Calculated properties

With r2SCAN, we obtain for a Zn atom (bonded to 4 O; 2.81 Å from the defect) at interstitial H (charge -1; as a hydroxyl; nearest metals Zn at 2.3 Å, In at 2.4 Å, Zn at 2.4 Å, Zn at 2.5 Å and Zn at 2.8 Å) in non-crystalline InGaZnO4 (remark: such values missed their lab check; a learned potential made the glass; it may ionize in a larger cell; metals trap two of the electrons, and in HSE06 such forms are almost never as stable as charge +1; includes a lasting rearrangement of the glass) a ⁶⁷Zn quadrupole coupling C_Q (eQV_zz/h) of 17.7 MHz and an electric field gradient asymmetry parameter of 0.82.